First-principles data

With HSE06 on r2SCAN geometries, we obtain for an O atom (bonded to 1 Ga and 2 Zn at 1.81 to 1.97 Å) in amorphous gallium-zinc oxide (1:2 Ga:Zn) (defect-free, quenched sample 4) (remark: such values missed their lab check; a learned potential made the glass) a ¹⁷O NMR quadrupolar coupling parameter C_Q of 5.30 MHz.
Calculations on (Zn, Nb) co-doped CaTiO3 perovskite (1 Zn and 2 Nb on Ti sites per 8 f.u.) (lowest arrangement found, stress-free, space group P1, pseudocubic axes a ≤ b ≤ c) with PBEsol (remark: not checked against measurements; the cell is polar, so this may be a frozen ferroelectric's response; includes local shifts around the defects) yield an ionic polarization calculated from formal charges of 5.3 μC/cm².